DFT results

r²SCAN+rVV10 gives amorphous Si0.75Zr0.25O0.58N0.95 (remark: a learned potential made the glass; this method failed its lab check; its conductivities tend to be low) a Allen-Feldman thermal conductivity at 300 K of 0.967 W/(m K) and a thermal diffusivity at 300 K of 0.464 mm²/s.
r²SCAN+rVV10 gives amorphous Ta60Ba40 oxide (remark: a learned potential made the glass; this method failed its lab check; its conductivities tend to be low) a Allen-Feldman thermal conductivity (100 K) of 0.288 W/(m K), a Allen-Feldman thermal conductivity (150 K) of 0.357 W/(m K), a Allen-Feldman thermal conductivity (200 K) of 0.406 W/(m K), a Allen-Feldman thermal conductivity (250 K) of 0.443 W/(m K), a Allen-Feldman thermal conductivity (400 K) of 0.505 W/(m K) and a Allen-Feldman thermal conductivity (500 K) of 0.525 W/(m K).
r²SCAN+rVV10 gives amorphous Te64Ga30As6 (remark: a learned potential made the glass; this method failed its lab check; its conductivities tend to be low) a Allen-Feldman thermal conductivity at 300 K of 0.143 W/(m K) and a thermal diffusivity at 300 K of 0.118 mm²/s.
r²SCAN+rVV10 predicts that amorphous Al2O3–ZrO2–K2O–B2O3 (40.8 mol% Al2O3, 33.3 mol% ZrO2, 14.2 mol% K2O, 11.7 mol% B2O3) (remark: a learned potential made the glass; this method failed its lab check; its conductivities tend to be low) has a Allen-Feldman thermal conductivity at 300 K of 0.792 W/(m K) and a thermal diffusivity at 300 K of 0.381 mm²/s.